Compound & Symmetry & Method & Remark & Result \\
\hline
ordered Mg0.25Cd0.75Po & P-43m, no. 215 & PET-MAD-S 1.6+D3(BJ) (machine-learned potential) & - & Voigt–Reuss–Hill shear modulus 10.26 GPa; modulus of elasticity (Hill average) 28.14 GPa; elastic tensor component C11 44.14 GPa; elastic tensor component C12 32.91 GPa; elastic tensor component C44 15.33 GPa; isotropic Poisson ratio (VRH) 0.372 \\
Fe2Co3Pt & P-3m1 & EAM (force field) & - & Voigt–Reuss–Hill shear modulus 80.15 GPa; modulus of elasticity (Hill average) 215.6 GPa; elastic tensor component C11 383.5 GPa; elastic tensor component C12 175.8 GPa; elastic tensor component C13 142.6 GPa; elastic tensor component C33 395.4 GPa \\
ordered In0.6Al0.4Sb0.8As0.2 & Imm2, no. 44 & PET-OMat-S (machine-learned potential) & - & Voigt–Reuss–Hill shear modulus 22.77 GPa; modulus of elasticity (Hill average) 58.17 GPa; isotropic Poisson ratio (VRH) 0.277; hardness (Vickers, empirical estimate) 3.438 GPa; v_L (polycrystal) 3.873 km s⁻¹; transverse elastic wave velocity in the polycrystal 2.150 km s⁻¹ \\
Al2Cd3P4 & C2/c, no. 15 & PET-OMat-S (machine-learned potential) & - & Voigt–Reuss–Hill shear modulus 25.38 GPa; modulus of elasticity (Hill average) 64.22 GPa; isotropic Poisson ratio (VRH) 0.265; v_L (polycrystal) 4.348 km s⁻¹; transverse elastic wave velocity in the polycrystal 2.457 km s⁻¹; elastic Debye temperature θ_D 287.8 K \\
BCu2InTe4 & I-4, no. 82 & SevenNet-0 (machine-learned potential) & - & Voigt–Reuss–Hill shear modulus 12.86 GPa; modulus of elasticity (Hill average) 35.63 GPa; elastic tensor component C11 62.35 GPa; elastic tensor component C12 44.85 GPa; elastic tensor component C13 46.64 GPa; elastic tensor component C33 66.01 GPa \\
Al2BiIrO8 & Cmmm, no. 65 & SevenNet-l3i5 (machine-learned potential) & - & Voigt–Reuss–Hill shear modulus 88.67 GPa; modulus of elasticity (Hill average) 228.4 GPa; isotropic Poisson ratio (VRH) 0.288; v_L (polycrystal) 6.352 km s⁻¹; transverse elastic wave velocity in the polycrystal 3.465 km s⁻¹; elastic Debye temperature θ_D 518.5 K \\
Co2Pd3 & Cmmm, no. 65 & PET-OMat-S (machine-learned potential) & - & Voigt–Reuss–Hill shear modulus 63.59 GPa; modulus of elasticity (Hill average) 168.9 GPa; isotropic Poisson ratio (VRH) 0.328; v_L (polycrystal) 4.855 km s⁻¹; transverse elastic wave velocity in the polycrystal 2.456 km s⁻¹; elastic Debye temperature θ_D 342.0 K \\
FeSiZr & P4/nmm, no. 129 & MACE-MPA-0 (machine-learned potential) & doubtful: it relaxed to a cell whose proportions differ from the given one's by over 8% & Voigt–Reuss–Hill shear modulus 90.15 GPa; modulus of elasticity (Hill average) 230.3 GPa; elastic tensor component C11 272.9 GPa; elastic tensor component C12 131.5 GPa; elastic tensor component C13 126.1 GPa; elastic tensor component C33 240.7 GPa \\
C6H12N4O8Ge & P-1, no. 2 & r2SCAN+D3(BJ) & - & Voigt–Reuss–Hill shear modulus 3.17 GPa; modulus of elasticity (Hill average) 8.55 GPa; isotropic Poisson ratio (VRH) 0.348 \\
GeOs4P3Sr2 & Amm2, no. 38 & MACE-MPA-0 (machine-learned potential) & - & Voigt–Reuss–Hill shear modulus 46.43 GPa; modulus of elasticity (Hill average) 116.6 GPa; isotropic Poisson ratio (VRH) 0.256; v_L (polycrystal) 3.841 km s⁻¹; transverse elastic wave velocity in the polycrystal 2.200 km s⁻¹; elastic Debye temperature θ_D 272.4 K \\
S5Se2Sn7 & C2/m, no. 12 & MACE-MPA-0 (machine-learned potential) & - & Voigt–Reuss–Hill shear modulus 19.76 GPa; modulus of elasticity (Hill average) 52.80 GPa; isotropic Poisson ratio (VRH) 0.336; v_L (polycrystal) 3.897 km s⁻¹; transverse elastic wave velocity in the polycrystal 1.938 km s⁻¹; elastic Debye temperature θ_D 218.8 K \\
Nb4Ti & C2/m, no. 12 & PET-OMAD-S (machine-learned potential) & - & Voigt–Reuss–Hill shear modulus 19.05 GPa; modulus of elasticity (Hill average) 54.61 GPa; isotropic Poisson ratio (VRH) 0.433; v_L (polycrystal) 4.478 km s⁻¹; transverse elastic wave velocity in the polycrystal 1.537 km s⁻¹; elastic Debye temperature θ_D 201.3 K \\